First-principles data

- unsupported (001) nanosheet comprising 6 cationic layers of orthorhombic Pca21-HfO2, polar axis [001], 1×2 slab with 2 OH⁻ added to the positively poled face and 2 H⁺ to the negatively poled face, 2 Hf replaced by In and 1 O removed per 52 Å² cell, In in the outermost cation layer of the negatively poled face: one-shot HSE06 on r²SCAN+rVV10 orbitals and geometries (remark: not checked against measurements) solution energy (taking up bixbyite In2O3 and giving off monoclinic HfO2) -0.233 eV per In